Calculated properties

Calculations on a neutral yttrium vacancy defect (Vac(Y)) in Y2Co3Ge (P63/mmc, hexagonal) (36-atom cell, from the pure elements) with HSE (remark: doubtful: it includes the strain energy of another functional's geometry) yield an E_form of -12.40 eV.
With HSE, we obtain for neutral interstitial yttrium (Y(i)) in MgY3N (Pm-3m, cubic) (40-atom cell, from the pure elements) (remark: doubtful: it includes the strain energy of another functional's geometry) an E_form of 4.66 eV.
With GGA-PBEsol, we obtain for a neutral iridium vacancy defect (Vac(Ir)) in Ba2IrO6 (P63mc, hexagonal) (54-atom cell, from the pure elements) an E_form of 9.87 eV.
With GGA-PBEsol, we obtain for a neutral gallium-on-sulfur antisite (Ga(S)) in a sheet of Ga2TeS (48-atom cell, from the pure elements) (remark: doubtful) an E_form of 2.34 eV.
With rev-vdW-DF2, we obtain for a neutral germanium vacancy defect (Vac(Ge)) (site 4 of 4) in Sn3Ge4Si5 (P1, triclinic) (24-atom cell, from the pure elements) (remark: doubtful: it includes the strain energy of another functional's geometry) an E_form of 1.00 eV.
With MACE-MPA-0 (machine-learned potential), we obtain for a neutral interstitial lithium atom (Li(i)) in Ag2CuInS4 (I-4, tetragonal) (32-atom cell, from the pure elements) an E_form of -2.00 eV.
Calculations on a neutral gold-on-niobium antisite (Au(Nb)) in Zr2NbAu (P4/mmm, tetragonal) (32-atom cell, from the pure elements) with GGA-PBEsol yield an E_form of -0.78 eV.
Calculations on a neutral magnesium vacancy defect (Vac(Mg)) in MgPd4Sb (C2/m, monoclinic) (36-atom cell, from the pure elements) with r²SCAN (remark: doubtful: it includes the strain energy of another functional's geometry) yield an E_form of 1.88 eV.
Calculations on a neutral scandium-on-palladium antisite (Sc(Pd)) in ScPdNiGa (F-43m, cubic) (32-atom cell, from the pure elements) with MACE-MPA-0 (machine-learned potential) yield an E_form of 1.49 eV.
With SevenNet-l3i5 (machine-learned potential), we obtain for a neutral sulfur vacancy defect (Vac(S)) (site 2 of 3) in MgCd4S5 (I-4m2, tetragonal) (30-atom cell, from the pure elements) an E_form of 2.82 eV.
With GGA-PBEsol, we obtain for a neutral N vacancy (site 4 of 6) in In3Ga5N8 (Cm) (32-atom cell, from the pure elements) an E_form of 2.30 eV.
With HSE, we obtain for a neutral Rh vacancy in Rh3Co (P63/mmc) (24-atom cell, Co-rich) (remark: doubtful: it includes the strain energy of another functional's geometry) an E_form of 0.59 eV.
With r²SCAN, we obtain for a neutral O vacancy (3-fold site) in ScBiRu2O6 (R3) (30-atom cell, from the pure elements) an E_form of 3.89 eV.
With r2SCAN+D3(BJ)-ATM, we obtain for a neutral interstitial lithium atom (Li(i)) in Hf2Zr2S5Se3 (P3m1, trigonal) (36-atom cell, from the pure elements) an E_form of -1.73 eV.
With r2SCAN+D3(BJ), we obtain for a neutral Se vacancy (next to 3 Bi) in In2Bi2Se5 (P-3m1) (36-atom cell, from the pure elements) an E_form of 1.61 eV.
With GGA-PBEsol, we obtain for a neutral hafnium vacancy defect (Vac(Hf)) in HfIrIn (P-62m, hexagonal) (27-atom cell, from the pure elements) an E_form of 3.30 eV.
With r²SCAN, we obtain for a neutral indium vacancy defect (Vac(In)) (next to 4 As) in In2Al4As3Sb3 (P3m1, trigonal) (48-atom cell, from the pure elements) (remark: doubtful: it includes the strain energy of another functional's geometry) an E_form of 3.40 eV.
Calculations on a neutral ruthenium-on-copper antisite (Ru(Cu)) (site 1 of 8) in RuCu8Al3 (P3m1, trigonal) (36-atom cell, from the pure elements) with BEEF-vdW (remark: doubtful: it includes the strain energy of another functional's geometry) yield an E_form of 0.26 eV.
With PET-OMat-S (machine-learned potential), we obtain for a neutral Ar interstitial in ScRu2P2 (I4/mmm) (25-atom cell, from the pure elements) an E_form of 7.47 eV.
Calculations on a neutral rubidium vacancy defect (Vac(Rb)) in Rb2SiH5F (I4mm, tetragonal) (36-atom cell, from the pure elements) with SevenNet-l3i5 (machine-learned potential) yield an E_form of 1.26 eV.
Calculations on neutral interstitial antimony (Sb(i)) in Sr2Ag4SbAs3 (P-4m2, tetragonal) (30-atom cell, from the pure elements) with r2SCAN+SOC (remark: doubtful: it includes the strain energy of another functional's geometry) yield an E_form of 1.84 eV.
With PET-OMAD-S (machine-learned potential), we obtain for a neutral indium vacancy defect (Vac(In)) (site 3 of 3) in LaRh6In5 (Cmmm, orthorhombic) (36-atom cell, from the pure elements) an E_form of 2.52 eV.
Calculations on a neutral niobium vacancy defect (Vac(Nb)) (site 1 of 6) in Nb6WC2N5 (P1, triclinic) (28-atom cell, from the pure elements) with r2SCAN+D3(BJ) (remark: doubtful: it includes the strain energy of another functional's geometry) yield an E_form of 4.30 eV.
With N12, we obtain for a neutral copper vacancy defect (Vac(Cu)) in CuInHf2O6 (R3, rhombohedral) (70-atom cell, from the pure elements) (remark: doubtful: it includes the strain energy of another functional's geometry) an E_form of -0.23 eV.